Computed values

Task: estimate the r2SCAN+rVV10 result for Y-doped wurtzite Al0.75Sc0.25N with Y on 8.33% of cation sites (stress-free, Al32Sc12Y4N48 SQS supercell, one configuration).
Answer: mean Born effective charge of Al, ⊥ c 2.63 e, mean Born effective charge of aluminum parallel to the c axis 2.74 e, mean Born effective charge of Y, ⊥ c 3.20 e, mean Born effective charge of yttrium parallel to the c axis 3.35 e, mean Born effective charge of Sc, ⊥ c 3.01 e and mean Born effective charge of scandium parallel to the c axis 3.29 e

Q: What does r2SCAN+rVV10 give for wurtzite-structure AlN containing 25 at.% beryllium and 25 at.% titanium relative to total cations (stress-free, Al24Be12Ti12N48 SQS supercell, one configuration)?
A: The mean Born effective charge of Al, ⊥ c is 2.71 e, the mean Born effective charge of aluminum parallel to the c axis is 2.90 e, the mean Born effective charge of Be, ⊥ c is 1.91 e, the mean Born effective charge of beryllium parallel to the c axis is 1.92 e, the mean Born effective charge of Ti, ⊥ c is 3.55 e and the mean Born effective charge of titanium parallel to the c axis is 4.14 e.

Q: What does r2SCAN+rVV10 give for wurtzite Al0.83Sc0.17N with compensating vacancies on 2.08% of the cation sites and compensating vacancies on 2.08% of the N sites (stress-free, one quasi-random Al39Sc8N47 cell)?
A: The mean Born effective charge of Al, ⊥ c is 2.57 e, the mean Born effective charge of aluminum parallel to the c axis is 2.69 e, the mean Born effective charge of Sc, ⊥ c is 3.00 e, the mean Born effective charge of scandium parallel to the c axis is 3.32 e, the mean Born effective charge of N, ⊥ c is -2.64 e and the mean Born effective charge of nitrogen parallel to the c axis is -2.80 e.

Q: What does r2SCAN+rVV10 give for B-doped wurtzite AlN with B on 4.17% of cation sites ((0001) film, biaxial strain ε = +2%, one quasi-random cation arrangement in an Al46B2N48 cell)?
A: The mean Born effective charge of Al, ⊥ c is 2.54 e, the mean Born effective charge of aluminum parallel to the c axis is 2.72 e, the mean Born effective charge of B, ⊥ c is 2.44 e, the mean Born effective charge of boron parallel to the c axis is 2.29 e, the mean Born effective charge of N, ⊥ c is -2.53 e and the mean Born effective charge of nitrogen parallel to the c axis is -2.70 e.